DFT results

V_O defect in the interface region of a-Al2O3 on a-In3GaZn2O8, 6.7 Å into the amorphous In3GaZn2O8 from interface 2, total charge +1, reaction: H in the O vacancy → the vacancy + H on a nearby anion / HSE06 (remark: one path at one site in one model; the products have a lower arrangement; not checked against measurements) / reverse energy barrier: 0.40 eV / E_FS − E_IS: 0.09 eV
a-Si3N4 (4.3 F nm⁻², 4.3 NH nm⁻²), etch step (*N)3SiF + HCl(g) → (*N)2SiClF + *NH (HCl breaking the Si-N back bond), cleavage of the 1.77 Å bond of the Si initially coordinated by F at 1.58 Å and N at 1.73, 1.77 and 1.80 Å, cell area 1.16 nm² / r²SCAN+rVV10 (remark: this method missed its lab check on barriers; a higher saddle may lie on the way; its edge-sharing tetrahedra may be unusually reactive; one patch of a glass that a learned potential made; one site of one small amorphous model; the saddle covers only a later part of the step; the saddle covers only part of the step; the surface is metastable, as it has a lower form) / reverse activation barrier: 0.54 eV
Si(001) surface covered with Si4O5N2, Si dangling bond (backed by three Si, a centre of the Pb family) near the interface, 0.9 Å into the Si from interface 1, total charge 0, reaction: Si• + HF → Si-F + H / HISS (remark: one path at one site in one model; a route with other bond changes is lower; the released atom ends up bonded, not free; an end point may not be fully relaxed; more than one step, with one saddle converged; not checked against measurements) / reverse energy barrier: 1.46 eV
trivalent silicon defect bonded to three carbon atoms near the interface of SiO2 on the polar faces of 4H-SiC, 0.8 Å into the 4H-SiC from interface 1, the Si face, (0001), of 4H-SiC against SiO2, total charge 0, reaction: Si-H → bare Si + H in a nearby bond / HISS (remark: one path at one site in one model; the bonds that change differ from those named; an end point may not be fully relaxed; the path dips below its end; a lower spin state wasn't relaxed; the same calculation in HSE06 missed its lab check) / reverse energy barrier: 1.92 eV
O vacancy near the amorphous SiO2/amorphous InGaZnO4 interface (model 2), 1.3 Å into the amorphous InGaZnO4 from interface 2, total charge 0, reaction: the O vacancy + H2 → 2 H on its cations / HISS (remark: one path at one site in one model; an end point may not be fully relaxed; more than one step, with one saddle converged; not checked against measurements) / reverse energy barrier: 1.56 eV
α-quartz SiO2(0001) with 9.7 F per nm², etch step (*O)SiF3 + HF(g) + HF(g) → *OH + HF(g) + SiF4(g) (HF breaking the last Si-O back bond, with a second HF as the proton's relay; once the site has reacted with 1 HF), 1.44 nm² cell / RPBE//r²SCAN+rVV10 (remark: r2SCAN+rVV10 missed its lab check on barriers; a higher saddle may lie on the way; the saddle covers only a later part of the step; the saddle covers only part of the step) / backward activation energy E_a,b (adsorbed products as reference): 2.48 eV
β-Ga2O3(010) slab with a fluorinated surface holding 11.6 F per nm², ligand transfer F* + AlCl(CH3)2 → CH3* + AlFCl(CH3), which hands CH3 to a top Ga atom (originally bonded to 3 F and 2 O), 1.37 nm² slab cell / ωB97M-V//r²SCAN+rVV10 (remark: r2SCAN+rVV10 missed its lab check on barriers; a higher saddle may lie on the way; the saddle covers only a later part of the step; the saddle covers only part of the step; the saddle may be that of another motion; the surface is metastable, as it has a lower form) / transition-state energy relative to the adsorbed products: 0.26 eV
regular O site near the interface between amorphous InGaZnO4 and amorphous Al2O3 on top of it, 3.2 Å into the amorphous Al2O3 from interface 1, total charge +1, reaction: O-H → H on another O, sought towards the channel's middle / r2SCAN (remark: one path at one site in one model; the products have a lower arrangement; not checked against measurements) / reverse energy barrier: 0.72 eV / E_FS − E_IS: 0.11 eV
hydroxylated tetragonal SrTiO3(001), SrO-ended, with 3.3 OH that bridge two Sr and 3.3 lattice OH per nm², etch step *Sr + *OH + HF(g) + H2O(g) → *Sr-F + H2O(g) + H2O(g) (HF turning OH into H2O, with H2O as the proton's relay, with its F going to Sr), 1.21 nm² slab cell / rev-vdW-DF2//r²SCAN+rVV10 (remark: not checked against measurements; a higher saddle may lie on the way; the saddle covers only a later part of the step; the saddle covers only part of the step; the saddle may be that of another motion; the surface is metastable, as it has a lower form) / transition-state energy relative to the adsorbed products: 0.03 eV
Si(111), with one F on each top Si atom, etch step (*Si)2SiF2 → the surface without it + SiF2(g) (SiF2 leaving; once the site has reacted with 1 F2), 1.15 nm² cell / RPBE//r²SCAN+rVV10 (remark: r2SCAN+rVV10 missed its lab check on barriers; a lower path may exist; an adsorbed atom starts beneath the surface; other bonds change too) / transition-state energy relative to the adsorbed products: 0.18 eV / largest cumulative energy rise from any state to a later one on the reaction and desorption pathway: 1.79 eV
a Si dangling bond (backed by three Si) near the interface of HfO2/SiO2 on Si(001), 0.6 Å into the Si from interface 4, the lower (001) face of Si against SiO2, total charge 0, reaction: Si• + H2 → Si-H + H / LC-ωPBE (remark: one path at one site in one model; the released atom ends up bonded, not free; an end point may not be fully relaxed; more than one step, with one saddle converged; the path dips below its end; the same calculation in HSE06 missed its lab check) / reverse energy barrier: 0.63 eV
Si0.5Ge0.5(100) 2×1 with a single Cl bonded to each dimer atom, etch step (*Si)SiCl3 + H(g) → *Si• + SiHCl3(g) (H• breaking the last Si-Si back bond; once the site has reacted with 2 Cl2), 1.22 nm² slab cell / RPBE//r²SCAN+rVV10 (remark: r2SCAN+rVV10 missed its lab check on barriers; includes the strain of a crowded layer; one random arrangement of the alloy; other bonds change too; semilocal DFT tends to lower or remove radicals' barriers; the saddle covers only part of the step) / transition-state energy relative to the adsorbed products: 5.47 eV
threefold-coordinated Si atom with one dangling bond and three O neighbours, near the interface between SiO2 and Si0.75Ge0.25(001) strained to the Si lattice, 3.6 Å into the amorphous SiO2 from interface 2, total charge 0, reaction: Si-F + H2O → Si-OH + HF / r²SCAN+rVV10 (remark: one path at one site in one model; the products have a lower arrangement; not checked against measurements) / reverse energy barrier: 0.66 eV / E_FS − E_IS: 0.60 eV
pristine MgO(100), etch step *OH + *OH → *O + H2O(g) (H2O forming from OH and a neighbouring OH; once the site has reacted with 2 HCl), A_cell = 1.41 nm² / r²SCAN+rVV10 (remark: not checked against measurements; a higher saddle may lie on the way; the initial surface may have a lower form; the saddle covers only a later part of the step; the saddle covers only part of the step) / backward activation energy E_a,b (adsorbed products as reference): 0.35 eV
GaN(10-10) clean surface, reaction NH3(g) → NH2* + H* (dissociative adsorption; NH2 goes to the Ga atom and H to the N atom) at two bonded surface atoms (bare Ga and bare N), in-plane supercell area 1.32 nm² / rev-vdW-DF2//r²SCAN+rVV10 (remark: r2SCAN+rVV10 missed its lab check on barriers; a state may be no true minimum) / barrier for the reverse reaction: 1.09 eV
oxygen vacancy (V_O) in the vicinity of the β-Ga2O3(-201)/amorphous Al2O3 interface, 1.1 Å into the β-Ga2O3 from interface 1, total charge +2, reaction: H in the O vacancy + H on a nearby anion → the vacancy + H2 / r2SCAN (remark: one path at one site in one model; not checked against measurements) / reverse energy barrier: 0.22 eV
V_O defect in the interface region of a-Al2O3 on a-SiO2, 2.1 Å into the amorphous Al2O3 from interface 1, total charge +1, reaction: H in the O vacancy → the vacancy + H on a nearby anion / HISS (remark: one path at one site in one model; the products have a lower arrangement; not checked against measurements) / reverse energy barrier: 0.51 eV / E_FS − E_IS: 2.74 eV
clean Ge(001)-2x1, reaction SiH3CH3(g) → SiH2CH3* + H* (dissociative adsorption; SiH2CH3 goes to the Ga atom and H to the Ge atom) at the two atoms of one dimer (bare Ge and bare Ga), in-plane supercell area 2.56 nm² / rev-vdW-DF2//r²SCAN+rVV10 (remark: r2SCAN+rVV10 missed its lab check on barriers; one fragment hasn't reached its own site; other bonds change too) / barrier for the reverse reaction: 0.32 eV
O vacancy close to the o-Hf0.5Zr0.5O2(100)/a-Al2O3 heterointerface, 0.0 Å into the amorphous Al2O3 from interface 1, total charge 0, reaction: among the atoms of the O vacancy + H2, a step that breaks Al-H and Al-H and forms Zr-H and Hf-H / RPBE (remark: one path at one site in one model; a more direct path may be much lower; a higher saddle may be missing; more than one step, with one saddle converged; the products have a lower arrangement; not checked against measurements) / reverse energy barrier: 0.83 eV
AlN(0001), with three F for every four top Al atoms, etch step *AlF2 + HF(g) → *AlF2-F + H (on 1 N) (HF splitting its H-F bond), A_cell = 1.00 nm² / RPBE//r²SCAN+rVV10 (remark: not checked against measurements; other bonds change too; the polar slab has an unscreened field; the product isn't quite the equation's) / reverse activation barrier: 0.73 eV
Ga DB (As_2O back-bonded) near Al2O3/GaAs(001) with Ga termination, 0.8 Å into the GaAs from interface 1, the upper cation-terminated (001) face of GaAs against Al2O3, total charge 0, reaction: Ga• + H2O → Ga-OH + H / r2SCAN (remark: one path at one site in one model; the released atom ends up bonded, not free; an end point may not be fully relaxed; the products have a lower arrangement; not checked against measurements) / reverse energy barrier: 0.35 eV
amorphous Si2N2O with 1.7 NH2, 3.4 OH and 3.4 NH per nm², etch step (*NH)2(*O)Si(OH) + HF(g) → (*NH)2SiF(OH) + *OH (HF breaking the Si-O back bond, with a neighbouring group of the surface as the proton's relay), at the Si that starts bonded to O at 1.62, O at 1.66, N at 1.70 and N at 1.73 Å, whose 1.66 Å bond breaks, 1.18 nm² cell / RPBE//r²SCAN+rVV10 (remark: r2SCAN+rVV10 missed its lab check on barriers; a higher saddle may lie on the way; its edge-sharing tetrahedra may be unusually reactive; one patch of a glass that a learned potential made; one site of one small amorphous model; the saddle covers only a later part of the step; the saddle covers only part of the step; the surface is metastable, as it has a lower form) / reverse activation barrier: 2.31 eV
O₂Si≡Si• centre near the SiO2/Si(110) interface, 1.4 Å into the amorphous SiO2 from interface 1, total charge 0, reaction: Si-H + HF → Si-F + H2 / r2SCAN (remark: one path at one site in one model; the products have a lower arrangement; not checked against measurements) / reverse energy barrier: 2.06 eV / E_FS − E_IS: -0.61 eV
N DB with two Si back bonds near the Si3N4/Al0.25Ga0.75N interfaces on the polar faces, 1.8 Å into the amorphous Si3N4 from interface 2, the N face, (000-1), of Al0.25Ga0.75N against Si3N4, total charge 0, reaction: among the atoms of N• + H2, a step that breaks N-H and N-H and forms N-Si, N-H and Si-H / HSE06 (remark: one path at one site in one model; a more direct path may be much lower; the dangling bond's spin starts on another atom; more than one step, with one saddle converged; the products have a lower arrangement; not checked against measurements) / reverse energy barrier: 0.25 eV
regular Si-Ge bond near the interface of SiO2 on Ge(001), 0.2 Å into the amorphous SiO2 from interface 2, total charge 0, reaction: Si-Ge + H2 → Si-H + H-Ge / r2SCAN (remark: one path at one site in one model; not checked against measurements) / reverse energy barrier: 1.26 eV
regular O site near the interface between amorphous In2O3 and amorphous HfO2 on top of it, 5.5 Å into the amorphous HfO2 from interface 2, total charge +1, reaction: O-H → H on another O, sought towards the channel's middle / HISS (remark: one path at one site in one model; not checked against measurements) / reverse energy barrier: 0.15 eV
regular Al-O bond near the interface of Al2O3 on As-terminated In0.5Ga0.5As(001), 1.0 Å into the amorphous Al2O3 from interface 1, the upper As-terminated (001) face of In0.5Ga0.5As against Al2O3, total charge 0, reaction: Al-O + H2O → Al-OH + H-O / r²SCAN+rVV10 (remark: one path at one site in one model; the bonds that change differ from those named; not checked against measurements) / reverse energy barrier: 2.72 eV
V_O defect in the interface region of a-HfO2 on a-InGa3Zn2O8, 0.7 Å into the amorphous InGa3Zn2O8 from interface 1, total charge 0, reaction: the O vacancy + H2 → 2 H on its cations / RPBE (remark: one path at one site in one model; an end point may not be fully relaxed; more than one step, with one saddle converged; the products have a lower arrangement; not checked against measurements) / reverse energy barrier: 0.32 eV
chlorinated rutile TiO2(110), with 2.6 terminal Cl and 2.6 bridging Cl per nm², etch step *TiCl2 + *O + HF(g) + HF(g) → *TiCl2-F + *O-H + HF(g) (HF splitting its H-F bond over TiCl2 and O, with a second HF as the proton's relay), at a site where one Ti atom starts bonded to O at 1.83, O at 1.84, O at 1.96, O at 2.01, Cl at 2.47, Cl at 2.50 Å, 1.15 nm² cell / HSE06-D3(BJ)//r²SCAN+rVV10 (remark: not checked against measurements; a barrierless path may exist; a higher saddle may lie on the way; includes the strain of a crowded layer; other bonds change too; sensitive to the slab's thickness; the barrier may be largely the molecule's release from another site; the product isn't quite the equation's; the saddle covers only a later part of the step; the saddle covers only part of the step) / transition-state energy relative to the adsorbed products: 1.44 eV
regular Al-O bond near the a-Al2O3/a-InGaZn4O7 interface, 0.9 Å into the amorphous Al2O3 from interface 1, total charge 0, reaction: Al-O + H2 → Al-H + H-O / HISS (remark: one path at one site in one model; not checked against measurements) / reverse energy barrier: 0.48 eV
clean Ge(001)-2×1, strained by −3.0% in its plane, reaction BH3(g) → BH2* + H* (dissociative adsorption) at the two atoms of one dimer (bare Ge and bare Ge), 2.41 nm² cell / rev-vdW-DF2//r²SCAN+rVV10 (remark: r2SCAN+rVV10 missed its lab check on barriers; other bonds change too) / barrier for the reverse reaction: 0.20 eV
hydroxylated m-HfO2(001) (7.6 bridging OH nm⁻²), reaction O-H* + TaCl5 → O-TaCl4* + HCl (first ligand exchange), in-plane supercell area 1.06 nm² / rev-vdW-DF2//r²SCAN+rVV10 (remark: r2SCAN+rVV10 missed its lab check on barriers; a lower path may exist; other bonds change too) / energy barrier of the reverse surface reaction, from adsorbed products: 0.67 eV